Simulation summary

Meep, on r²SCAN+rVV10 gives Ag2Te3 (Fdd2) a wire-grid extinction ratio at 365 nm of 22.9 dB and a wire-grid transmittance at 365 nm of 65 %.
HSE06 predicts that CaMg₄SnBi₂ (No. 194) has a magnetic moment of 0.0 μB per atom.